DFT results

We ran r2SCAN on HSE06 geometries on the O(N)-C(N) associate in wurtzite AlN (charge +1, spin 1/2, about C1 symmetry, nucleus: Al with 3 N at 1.88 to 1.90 Å and 1 C at 1.95 Å, 1.95 Å from the atom with the most spin) (remark: the isotropic part lacks core polarization) and found that its isotropic component of the aluminum-27 hyperfine interaction is -25.3 MHz and its ²⁷Al dipolar hyperfine coupling b (A∥ = a_iso + 2b) is 1.29 MHz.
We ran HSE06 on Sc(Al) in α-Al2O3 (charge +1, spin 1/2, about C1 symmetry, nucleus: Al with 5 O at 1.78 to 1.97 Å, 2.4 Å from the atom with the most spin) (remark: the isotropic part lacks core polarization) and found that its isotropic component of the aluminum-27 hyperfine interaction is -12.1 MHz and its ²⁷Al dipolar hyperfine coupling b (A∥ = a_iso + 2b) is 0.73 MHz.
When Al on Hf's site next to interstitial Cu in monoclinic HfO2 (P21/c) (charge -1, spin 1/2, about C1 symmetry, nucleus: Al with 5 O at 1.84 to 2.00 Å and 1 Cu at 2.53 Å, part of the defect, 2.53 Å from the atom with the most spin) is calculated with HSE06 (remark: this charge is never the stable one; the isotropic part lacks core polarization), the isotropic component of the aluminum-27 hyperfine interaction is -1.21 MHz and the ²⁷Al dipolar hyperfine coupling b (A∥ = a_iso + 2b) is 0.23 MHz.